Computed values

At the PBE level, Bi2TaPO8 (Cm, monoclinic) shows a volume of 13 A^3/atom.
At the HSE06@PBE level, MoSeTe (P-6m2) shows a calculated band gap of 1.1 eV.
At the PBEsol level, ordered Mg0.5Zn0.5O (R-3m, rhombohedral) (remark: without LO-TO splitting) shows a maximum zone-center phonon frequency (no LO-TO splitting) of 535 cm⁻¹.
According to MACE-MPA-0 (machine-learned potential), strontium hafnium selenide (SrHfSe3) (Pm-3m, cubic) has a softest optical mode frequency at q = 0 (negative if unstable) of -52.97 cm⁻¹.
According to WC, TiSi (Cmmm) (+2.4% biaxial strain in the (100) plane) has a near-Fermi-level density of states (DOS, window half-width ≈ 0.2 eV) of 0.583 states/eV per atom.
According to PBE+U, MnFe4O7 (C2/c, monoclinic) has a net magnetization of 0.0 μ_B/atom.
At the PBE+D3(BJ) level, GaAlNAs (Pmm2, orthorhombic) (remark: doubtful) shows a near-Fermi-level density of states (DOS, window half-width ≈ 0.2 eV) of 0.164 states/eV per atom.
According to PET-OMAD-S (machine-learned potential), Nb2Cr2CN (P4mm) (+1.5% uniaxial strain along [100]) has a volume of 11 A^3/atom.
At the rigid-ion Morse (force field) level, α-lithium metaaluminate (biaxial ε∥ = +2%, (0001) plane) shows a softest optical mode frequency at q = 0 (negative if unstable) of 280.1 cm⁻¹.
According to LDA, rock-salt hafnium mononitride (Fm-3m, cubic) has a bulk modulus B0 of 306 GPa. In experiments on HfN (Fm-3m), the bulk modulus is 306 GPa (rock salt, from single-crystal elastic constants).
At the vdW-DF-cx level, ordered Hf0.5Zr0.5O2 (P21/c, monoclinic) shows a volume of 13 A^3/atom.
According to PBE, Al3P2As (Imm2, orthorhombic) has a calculated minimum direct energy gap of 1.696 eV.
According to PET-OMat-S (machine-learned potential), HfZn (Pm-3m, cubic) has a ΔEf of -0.2 eV per atom.
At the PBEsol level, SrRuO3 (I4/mcm) (remark: doubtful: it includes the strain energy of another functional's geometry) shows a ΔEf of -1.9 eV per atom.
At the PBEsol level, wurtz-stannite Li2CdSnS4 (+3% (010) biaxial strain, out-of-plane dimension fixed) shows a hole conductivity effective mass (directional harmonic mean) of 0.737 m0.
At the revPBE level, InBi (Immm) shows a calculated band gap of 0.0 eV.
At the HSE06 level, a freestanding sheet of ordered W0.5Mo0.5Se1.5S0.5 (remark: doubtful) shows an ionization potential of 5.9 eV.
At the PBEsol level, a sheet of TiZrBi2Br2 shows a net magnetization of 0.1 μ_B/atom.
According to r²SCAN+D3(BJ), ordered Hf0.5Zr0.25Ti0.25Se2 (P-3m1, trigonal) (biaxial ε∥ = -2.4%, (0001) plane) has a volume of 23 A^3/atom.
According to r²SCAN+rVV10, CrNbS4 (P-6m2, hexagonal) (remark: doubtful) has a ΔEf of -1.0 eV per atom.
At the PBE level, wurtzite lithium iodide shows a polycrystalline shear modulus in the Voigt-Reuss-Hill approximation of 5.27 GPa, a Hill Young's modulus EH of 14.11 GPa, a second-order elastic constant C11 of 22.03 GPa, a second-order elastic constant C12 of 11.82 GPa and a second-order elastic constant C13 of 10.02 GPa. In experiments on LiI (NaCl structure, Fm-3m), the Young's modulus is 27.45 GPa (polycrystal, 298 K, Voigt-Reuss-Hill average of single-crystal constants, from single-crystal elastic constants). In experiments on LiI (rock salt, Fm-3m), the shear modulus is 10.89 GPa (single crystal, 295 K, Hill average of single-crystal constants, ultrasonic pulse).
According to PBE, CdZn5S5Se (P3m1, trigonal) (biaxial ε∥ = -1%, (11-20) plane) has a strain along the (11-20) plane normal of 0.873 %.
At the PBE level, ordered Hf0.25Zr0.75O2 (Amm2, orthorhombic) (-1.5% (001) biaxial strain, out-of-plane dimension fixed) (remark: doubtful) shows a hole conductivity effective mass (directional harmonic mean) of 1.245 m0.
According to PBEsol, ordered Ga0.625Al0.375N (Cm, monoclinic) (under uniaxial strain of -1.5% in the [001] direction) has a largest N–ligand distance in the first coordination shell of 1.956 Å and a ⟨ε⊥⟩ of 0.376 %.
At the PBE+D3(BJ) level, MgSnO2 (P4mm, tetragonal) shows a volume of 17 A^3/atom.
At the PBEsol level, LiPdSn2 (Fm-3m, cubic) shows a bulk modulus B0 of 82 GPa.
According to PBEsol, aluminium tantalate (AlTaO4) (Cm, monoclinic) (at the lattice parameters of VTaO4) (remark: doubtful) has an electron effective mass of 2.34 m0.
At the PBEsol level, NdYAu2Bi4 (P4mm, tetragonal) shows a ΔEf of -0.6 eV per atom.
At the revPBE level, a freestanding sheet of ordered PtSTe0.75Se0.25 shows a calculated minimum direct energy gap of 1.085 eV.
According to r²SCAN+rVV10, a freestanding sheet of hafnium disulphide (HfS2) has an ionization potential of 6.7 eV.
At the PBE+D3(BJ) level, Hf2ZrVSe8 (P-3m1, trigonal) (biaxial ε∥ = +2%, (0001) plane) shows a net magnetization of 0.1 μ_B/atom.
According to PBEsol, HfZr2O6 (Immm) (at 16 GPa) has a largest O–ligand distance in the first coordination shell of 2.155 Å and a (V − V0)/V0 of -5.330 %.